Computed values

Within AM05, Ba₅Mg [P4/mmm, tetragonal] (remark: doubtful: it includes the strain energy of another functional's geometry) is found to have a ΔEf of 0.2 eV atom⁻¹.
Ti₂MoAu [P4/mmm, tetragonal] was studied in HSE06 (remark: doubtful: it includes the strain energy of another functional's geometry), where its ΔEf equals -0.3 eV atom⁻¹.
Cu₂InAlTe₄ [I-4, tetragonal] was studied in HSE06, where its ΔEf equals -0.5 eV atom⁻¹.
Within PBEsol, CaBi2F8 [I4/mmm] is found to have a ΔEf of -2.8 eV atom⁻¹.
Within LDA, La₂ZnGa₂ [C2/m, monoclinic] (remark: doubtful: it includes the strain energy of another functional's geometry) is found to have a ΔEf of -0.5 eV atom⁻¹.
Within LDA, Cu2CdGeSe2S2 [Fmm2] is found to have a ΔEf of -0.4 eV atom⁻¹.
Within HSE06, CsAcS₂ [R-3m, rhombohedral] is found to have a ΔEf of -2.1 eV atom⁻¹.
Ba₂SrCaTi₄O₁₂ [I4mm, tetragonal] was studied in SevenNet-0 (machine-learned potential), where its ΔEf equals -3.1 eV atom⁻¹.
Within GAM, Nb₄GaC₃ [P6₃/mmc, hexagonal] (remark: doubtful: it includes the strain energy of another functional's geometry) is found to have a ΔEf of -0.2 eV atom⁻¹.
Mo₂CoNiGe₂ [Pmc2₁, orthorhombic] was studied in PET-OMat-S (machine-learned potential), where its ΔEf equals -0.2 eV atom⁻¹.
Within BEEF-vdW, Tl₂LiAgBr₂Cl₂ [Pmm2, orthorhombic] is found to have a ΔEf of -1.1 eV atom⁻¹.
Within PET-OMat-S (machine-learned potential), V₂RhGa [I4/mmm, tetragonal] is found to have a ΔEf of -0.4 eV atom⁻¹.
Within r2SCAN+SOC, NbMoWPt2Si6 [Cm] is found to have a ΔEf of -0.3 eV atom⁻¹.
Within r2SCAN, La₄CoNi₃O₁₀ [P-1, triclinic] is found to have a ΔEf of -2.5 eV atom⁻¹.
RhGaO4 [I41md] was studied in PBEsol, where its ΔEf equals -1.2 eV atom⁻¹.
WCrB₂ [I4₁md, tetragonal] was studied in MS1 (remark: doubtful: it includes the strain energy of another functional's geometry), where its ΔEf equals -0.3 eV atom⁻¹.
Within PBEsol, Ca₄Bi₄O₈IBr₃ [Cm, monoclinic] is found to have a ΔEf of -2.0 eV atom⁻¹.
CaPt₂Ga₂ [P4/nmm, tetragonal] was studied in r2SCAN+rVV10, where its ΔEf equals -0.9 eV atom⁻¹.
Within r2SCAN, Pb₄ZnSnHg₂Te₈ [C2/m, monoclinic] is found to have a ΔEf of -0.3 eV atom⁻¹.
BeCd4Se2S3 [C2] was studied in PET-OMAD-S+D3(BJ) (machine-learned potential), where its ΔEf equals -0.7 eV atom⁻¹.
Within HSE06, HgSn₃SbAs [P2₁/m, monoclinic] (remark: doubtful: it includes the strain energy of another functional's geometry) is found to have a ΔEf of 0.1 eV atom⁻¹.
UPdIn [P-62m, hexagonal] was studied in MACE-MPA-0 (machine-learned potential), where its ΔEf equals -0.2 eV atom⁻¹.
CaMgAu₂ [P4/mmm, tetragonal] was studied in HSE06 (remark: doubtful: it includes the strain energy of another functional's geometry), where its ΔEf equals -0.6 eV atom⁻¹.
Within r2SCAN+D3(BJ), CuAgTlAlS4 [I-4] (remark: doubtful: it includes the strain energy of another functional's geometry) is found to have a ΔEf of -0.6 eV atom⁻¹.